{"compound": "monoclinic Sc2Tc3Si4", "space_group": "P2_1/c", "system": "interstitial He", "method": "r²SCAN", "remark": "in a cell of 18 atoms", "binding energy of a single interstitial He atom [eV]": -2.43, "effective volume of one added helium atom [Å³]": 5.9}